DFT results

crystal & space group & system & method & remark & transition level above valence band (+4/+3) [eV] & transition level below conduction band (+4/+3) [eV] & transition level above valence band (+3/+1) [eV] & transition level below conduction band (+3/+1) [eV] \\
\hline
hafnium oxide (HfO$_2$) & Pca2$_1$ & copper-for-hafnium substitution (Cu$_\text{Hf}$) & HSE06 & less sure for a partly filled d or f shell; the carriers may be the host's own; a charge may not be stable; the host's gap may be too narrow; this method missed its lab check & 0.42 & 5.65 & 0.85 & 5.22 \\